* TaMoN (P4/nmm, tetragonal), (101) face, d_slab = 11.4 Å: MVS computed bandgap energy 0.00 eV
* Mn2CrGeN (I4/mcm, tetragonal): DFT-HSE06 computed bandgap energy 0.00 eV
* Ti5Sb (Cmmm, orthorhombic), (010) face, d_slab = 6.5 Å: DFT-HSE06 computed bandgap energy 0.00 eV
* ScPt3Al2 (P63/mmc): DFT-HSE06 computed bandgap energy 0.00 eV